{"formula": "step HCOOH* → HCO* + OH* on the (111) surface of rhodium precovered with 1.9 (EtCp) per nm²", "case": "in-plane cell area 1.57 nm²", "xc": "RPBE//rev-vdW-DF2", "reverse reaction barrier with respect to separately adsorbed products [eV]": 0.13}
{"formula": "adlayer of vtms on Al/Cu-terminated θ-CuAl2(101)", "case": "1.88 nm² cell, vtms: vinyltrimethylsilane, SiC5H12", "xc": "optB88-vdW//rev-vdW-DF2", "remark": "not checked against measurements; the surface itself rearranges; a forced packing, past saturation", "average chemisorption or physisorption energy per adsorbate at 3.7 per nm², negative if bound [eV]": -0.47, "average chemisorption or physisorption energy per adsorbate at 4.3 per nm², negative if bound [eV]": -0.03}
{"formula": "gas-phase dissociative electron attachment e⁻ + BCl2(iPr-amd) → BCl(iPr-amd) + Cl⁻", "case": "iPr-amd: N,N'-diisopropylacetamidinato", "xc": "B2GP-PLYP-D3(BJ)//ωB97X-D3(BJ)", "remark": "not checked against measurements", "thermodynamic threshold (T = 0 K) [eV]": 0.94}
{"formula": "gaseous Ti(NMe2)2(OH)2", "case": "name: bis(dimethylamido)dihydroxotitanium", "xc": "binary-encounter-Bethe (BEB) theory on G0W0 levels//ωB97X-D3(BJ)", "remark": "not checked against measurements", "kiz (Maxwellian, Te = 2 eV) [m³/s]": 8.2e-16, "kiz (Maxwellian, Te = 3 eV) [m³/s]": 5.8e-15, "kiz (Maxwellian, Te = 5 eV) [m³/s]": 3.5e-14, "kiz (Maxwellian, Te = 10 eV) [m³/s]": 1.8e-13}
{"formula": "P diffusion along the Σ5(210)[001] STGB in fcc Ir", "xc": "DFT (PBEsol)", "remark": "the same calculation in r2SCAN missed its lab check", "energy barrier for migration along [001] of the pair formed by P on an Ir site and an Ir vacancy [eV]": 1.55, "energy barrier for migration along [1-20] of the pair formed by P on an Ir site and an Ir vacancy [eV]": 1.96, "P interstitial(cy) migration barrier along [001] [eV]": 1.46, "P interstitial(cy) migration barrier along [1-20] [eV]": 1.91}
{"formula": "migration of the N atom deeper into Al3Ta at its Al-terminated (110) surface", "case": "4.3 N/nm² (3/cell), weakest-bound adatom, surface → subsurface (≤ 2.15 Å deep), most stable site of each, rest on the surface", "xc": "r2SCAN+rVV10 on rescaled rev-vdW-DF2 geometries", "remark": "not checked against measurements", "zero-point-exclusive overall barrier height [eV]": 1.25}
{"formula": "hexagonal boron nitride", "case": "O–O complex (ON–ON), at the measured lattice, charge +1, spin 1/2, about Cs symmetry, nucleus: N with 3 B at 1.45 Å, 3.9 Å from the atom with the most spin, mean of 2 alike", "xc": "HSE06 hybrid DFT", "¹⁴N isotropic hyperfine coupling constant [MHz]": 0.61, "¹⁴N anisotropic hyperfine constant b (A∥ = a + 2b) [MHz]": 0.17, "CQ(¹⁴N) [MHz]": -0.05, "net spin within the atom's Voronoi cell [electrons]": 0.002, "p contribution to the site's PAW-sphere spin magnetisation [electrons]": 0.001}
{"formula": "gaseous TeMe(NiPr2)", "case": "name: (diisopropylamido)(methyl)tellurium", "xc": "G0W0@ωB97X-D3(BJ)//ωB97X-D3(BJ)", "remark": "not checked against measurements", "binding energy of occupied level 2, counted from the highest, with levels of like energy grouped [eV]": 8.0, "binding energy of occupied level 3, counted from the highest, with levels of like energy grouped [eV]": 10.6, "binding energy of occupied level 4, counted from the highest, with levels of like energy grouped [eV]": 11.3, "binding energy of occupied level 5, counted from the highest, with levels of like energy grouped [eV]": 11.5, "binding energy of occupied level 6, counted from the highest, with levels of like energy grouped [eV]": 12.0, "binding energy of occupied level 7, counted from the highest, with levels of like energy grouped [eV]": 12.5}
{"formula": "amorphous In-Ga-Zn oxide (In:Ga:Zn = 1:1:2)", "case": "Zn atom (bonded to 4 O; 3.99 Å from the defect) (the lower in coupling of 2 such) at interstitial H (charge -1; as H on metal; nearest metals Ga at 1.6 Å, In at 2.2 Å, Zn at 2.6 Å, Zn at 2.7 Å and Ga at 3.6 Å)", "xc": "r2SCAN meta-GGA", "remark": "such values missed their lab check; a learned potential made the glass; usually not the lowest form at this charge; includes a lasting rearrangement of the glass", "⁶⁷Zn quadrupolar coupling constant C_Q [MHz]": -19.7, "asymmetry parameter η of the electric field gradient tensor": 0.79}
{"formula": "niobium(IV) carbide (NbC)", "sg": "No. 225", "case": "Re in solid solution, chemical-potential range limited by precipitation of the pure elements or by vacancies forming spontaneously, without other compounds as competing phases", "xc": "r2SCAN meta-GGA", "remark": "not checked against measurements; this route is in doubt", "Nb-rich equilibrium activation enthalpy of interstitial diffusion, with its most stable site as the zero of energy [eV]": 8.47, "C-rich equilibrium activation enthalpy of interstitial diffusion, with its most stable site as the zero of energy [eV]": 8.53}
{"formula": "wurtzite GaN", "sg": "P63mc", "case": "F on N's site next to interstitial H, net spin 0 μB at charge +3 and 1 μB at charge +2", "xc": "r2SCAN meta-GGA", "remark": "one charge is never the lowest (negative U); the pair isn't bound at some charges; one vibration describes it poorly; such values missed their lab check", "Huang–Rhys factor in charge state +3, starting from the geometry of charge state +2": 37, "effective harmonic phonon energy of the q = +3 potential energy curve in the +3/+2 configuration coordinate diagram [meV]": 29, "effective harmonic phonon energy of the q = +2 potential energy curve in the +3/+2 configuration coordinate diagram [meV]": 26, "0 K emission peak width (FWHM) for capture of a VBM hole by the +2 charge state [eV]": 0.47}
{"formula": "ferroelectric orthorhombic hafnium dioxide", "case": "La atom occupying a Hf lattice site (LaHf), charge +1, spin 1, about C1 symmetry, nucleus: Hf with 7 O at 2.03 to 2.26 Å, 8.28 Å from the atom with the most spin", "xc": "PBEsol on HSE06 geometries", "remark": "a lower, rearranged state exists; the defect's images may have set the spin's place; the electron may be partly the host's own", "net spin within the atom's Voronoi cell [electrons]": 0.007}
{"formula": "gaseous MgCl(OSiMe3)", "case": "name: chloro(trimethylsiloxo)magnesium", "xc": "binary-encounter-Bethe (BEB) theory on Hartree-Fock orbitals with an ωB97M-V threshold", "remark": "this method missed its lab check", "maximum total ionisation cross section by electron impact [Å²]": 19.0}
{"formula": "oxidation of the Ge–Si bond in Ge(SiH3)3-SiH3 (a cluster model of SiGe) by aqueous H2O2 in the presence of F⁻", "case": "stepwise oxidation mechanism, with 3 additional explicit waters, etchant as a preformed complex at 1 M", "xc": "ωB97M-V/SMD//B3LYP-D4", "remark": "this method missed its lab check; ωB97M-V's barriers for Ge and SiGe are far above those from measured etch rates", "ΔE‡_elec(gas) contribution to ΔG‡ (25 °C) [kJ/mol]": -19.0, "continuum solvation component of the Gibbs free energy barrier at 25 °C [kJ/mol]": 64.3, "ZPE contribution to ΔG‡ at 25 °C [kJ/mol]": -5.0, "thermal enthalpy contribution to the Gibbs free energy of activation at 25 °C [kJ/mol]": 7.1, "contribution of the entropy of activation to ΔG‡ at 25 °C (−TΔS‡) [kJ/mol]": 36.3}
{"formula": "monoclinic zirconium oxide", "sg": "No. 14", "case": "Hf–Mg complex (HfZr–MgZr), charge -1, spin 1/2, about C1 symmetry, nucleus: Mg with 6 O at 2.02 to 2.24 Å, part of the defect, 2.18 Å from the atom with the most spin", "xc": "DD-PBE0 on HSE06 geometries", "remark": "this charge is never the stable one; the isotropic part lacks core polarization", "A_iso(²⁵Mg) [MHz]": 1.96, "²⁵Mg axial hyperfine parameter b (A∥ = a + 2b) [MHz]": -0.25}
{"formula": "otherwise clean 2×2 adatom reconstruction of Ge(111)", "case": "reaction I* + H* → HI(g) (recombinative desorption) at an adatom and the nearest rest atom (Ge-I and Ge-H), A = 1.66 nm² per surface cell", "xc": "rev-vdW-DF2//r2SCAN+rVV10", "remark": "r2SCAN+rVV10 missed its lab check on barriers; no saddle was found", "reaction barrier [eV]": 1.42}
{"formula": "non-crystalline In-Zn oxide of metal composition In:Zn = 1:3", "case": "In atom (bonded to 5 O; to 6 O without the defect; 2.65 Å from the defect) at an O vacancy holding two H (charge +2; as one H on metal and a hydroxyl; the missing O was bonded to 3 In and 1 Zn; nearest metals Zn at 1.7 Å, In at 2.0 Å, In at 2.6 Å, In at 3.0 Å and In at 3.6 Å)", "xc": "r2SCAN meta-GGA", "remark": "such values missed their lab check, which had only other elements; a learned potential made the glass; the sign means little, as η is near 1", "C_Q (e²qQ/h) of ¹¹⁵In [MHz]": 191, "asymmetry parameter η of the electric field gradient tensor": 0.90}
{"formula": "InP (F-43m) with Hg on 3.12% of the In sites (6.1×10²⁰ cm⁻³)", "case": "periodic array of neutral dopants, at the undoped r2SCAN+rVV10 lattice, no spin-orbit coupling", "xc": "TASK on r2SCAN geometries", "remark": "not checked against measurements", "p/NA": 1}
{"formula": "non-crystalline In-Ga oxide of metal composition In:Ga = 1:2", "case": "In atom (bonded to 6 O at 2.01 to 2.59 Å), quenched sample no. 3, free of defects", "xc": "LAK on r2SCAN geometries", "remark": "such values missed their lab check, which had only other elements; a learned potential made the glass; the sign means little, as η is near 1", "C_Q (e²qQ/h) of ¹¹⁵In [MHz]": -231}
{"formula": "diamond cubic Si", "sg": "Fd-3m", "case": "Au on Si's site next to interstitial Cr, charge 0, spin 3/2, about C3v symmetry, nucleus: Cr with 9 Si at 2.51 to 2.75 Å and 1 Au at 2.61 Å, part of the defect and with the most spin", "xc": "r2SCAN on HSE06 geometries", "remark": "may be spin-contaminated; sensitive to the k-mesh", "net spin within the atom's Voronoi cell [electrons]": 3.406}
{"formula": "oxygen vacancy near the a-HfO2/a-InGaZnO4 interface", "case": "0.8 Å into the a-InGaZnO4 from interface 1", "xc": "HISS", "remark": "one site in one model; one charge is only metastable; the glass itself may hold the carrier; a nearby site is lower; a lower state of another sort isn't counted; includes a wider rearrangement of the stack; a lower structure may be missing; the same calculation in HSE06 missed its lab check", "ε(+2/0) − E_VBM, a-InGaZnO4 [eV]": 4.30}
{"formula": "gas-phase dissociation Ru(allyl)Br(CO) → Ru(allyl)(CO) + Br", "xc": "CCSD(T)//ωB97X-D3(BJ)", "remark": "not checked against measurements; some of this molecule's thresholds have a large triples correction", "bond dissociation energy at 0 K [eV]": 3.61}
{"formula": "the reactant complex of the gas-phase protolysis GeH(OH)3 + H2O → Ge(OH)4 + H2", "case": "singlet", "xc": "ωB97X-D3(BJ)", "H–H distance (bond formed in the reaction) [Å]": 4.22, "Mayer bond index for the H-H bond formed by the reaction": 0.00}
{"formula": "Si2H6* on Si-terminated Mo3Si(110) precovered with 8.9 Si*/nm²", "case": "in-plane cell area 1.35 nm²", "xc": "rev-vdW-DF2", "remark": "this method missed its lab check on clean surfaces", "energy of adsorption (negative = exothermic) [eV]": -0.46}
{"formula": "Y-O bond-breaking step in the wet etch of Y(OH)2(H2O)-OSi(OH)3 (cluster model of Y silicate) by aqueous H2O2 (O-O bond retained)", "case": "3 additional explicit waters, etchant concentration 1 mol/L, via initial coordination of the entering group to the metal", "xc": "ωB97M-V/SMD//B3LYP-D4", "remark": "this method missed its lab check; includes the metal's uptake of water; the metal may hold too few waters; forms with a further bridge, which can be much lower, were left out", "electronic energy change from the isolated reactants to the first TS (yttrium–oxygen bond formation and hydrogen transfer) [kJ/mol]": -96.9, "ΔEel of the intermediate vs. separated reactants (scissile bond intact, new non-aqua ligand on the metal) [kJ/mol]": -136.5, "relative electronic energy of TS2 (Y-O scission, separated reactants as zero) [kJ/mol]": -100.9}
{"formula": "the reaction TiF4* → TiF3* + F* on Al-terminated Al3Ti(110) precovered with 15.0 F per nm²", "case": "1.4 nm² cell", "xc": "RPBE//rev-vdW-DF2", "remark": "the surface itself rearranges; an adsorbed state may be short-lived; the layer has a lower arrangement that the search missed; the layer rearranges into a higher form than its reference, and a lower one may exist; may include a further rebuilding of the surface; a lower path, on which other bonds change too, may exist; only an estimate, as no saddle converged; the reactant is unbound in this method, so this means little", "activation barrier relative to the adsorbed reactant [eV]": 3.33}
{"formula": "zincblende aluminium arsenide", "case": "vacancy–H complex (V_Al–H_i), charge -2, atom: Al with 4 As at 2.41 to 2.49 Å, 3.9 Å from the defect", "xc": "r2SCAN ΔSCF", "remark": "such values missed their lab check, which had only other elements; one k-point can split like atoms by about 0.3 eV", "change in aluminum 2p binding energy from its perfect-crystal value [eV]": -0.79, "initial-state Al 2p binding-energy shift with respect to the pristine crystal [eV]": -0.79, "final-state term of the Al 2p CLS (referenced to the defect-free bulk) [eV]": 0.00}
{"formula": "B interstitial within a freestanding 1T-SnS2 monolayer", "xc": "r2SCAN+rVV10 + spin-orbit coupling", "remark": "depends on the cell's size; a carrier spreads over the cell; such values missed their lab check", "(+1/0) thermodynamic transition level above the valence band edge [eV]": 1.51, "(+1/0) thermodynamic transition level below the conduction band edge [eV]": 0.45, "absolute (+1/0) transition level (vacuum level = 0) [eV]": -5.60}
{"formula": "NiSi", "sg": "Pnma", "case": "randomly placed Zr atoms on Si sites, 12.0 per 100 lattice sites, or 24% of the Si sites", "xc": "DFT (PBEsol)", "remark": "the lattice partly rebuilt itself on relaxing; a cell changed shape, which a film might not allow; not fully relaxed", "typical nearest-neighbour Zr–Zr separation [Å]": 3.23, "typical dNN(Zr→Si) [Å]": 2.73, "typical dNN(Zr→Ni) [Å]": 2.59, "typical nearest-neighbour Si–Si separation [Å]": 2.58, "typical dNN(Si→Ni) [Å]": 2.24, "typical nearest-neighbour Ni–Ni separation [Å]": 2.48}
{"formula": "aqueous oxidation of the Si-Si bond of Si(OH)3-SiH2BH3⁻ (a cluster model of boron-doped silicon) by H2O2", "case": "extra explicit H2O: 3, etchant: 1 mol/L, mechanism: one-step oxidation", "xc": "ωB97M-V/SMD//B3LYP-D4", "remark": "this method missed its lab check", "electronic energy of the reactant complex relative to the isolated reactants [kJ/mol]": -49.9, "electronic energy of the transition state relative to the separated reactants (2 Si-O bonds form, Si-Si breaks, O-O breaks and 3 H transfers) [kJ/mol]": 52.2, "E_elec(PC) rel. to isolated reactants [kJ/mol]": -602.8}
{"formula": "Pt(111) (clean surface)", "case": "ordered monolayer of the carboxylic acid C3H6O2 (R-COOH → RCOO* + ½ H2, R = ethyl), Γ = 3.75 molecules nm⁻², 1/cell", "xc": "rev-vdW-DF2", "remark": "this kind of calculation missed its lab check", "SAM thickness (uncoated surface's top atom to molecules' top atom, H atoms excluded) [Å]": 4.3}
{"formula": "aqueous reaction Zn(OH)(H2O)2-OZn(OH)(H2O)2 + HCl (Zn-O scission, cluster model of In, Ga, Zn or Sn oxide, e.g. IGZO, ITO)", "case": "via initial addition of the incoming ligand to the metal, 1 M etchant as a preformed complex, 3 added explicit waters", "xc": "ωB97M-V/C-PCM//B3LYP-D4", "remark": "this method missed its lab check; includes the metal's uptake of water; the metal may hold too few waters; forms with a further bridge, which can be much lower, were left out", "ΔG‡(TS2) with respect to the separated reactants for Zn–O bond scission at 25 °C [kJ/mol]": -72.1}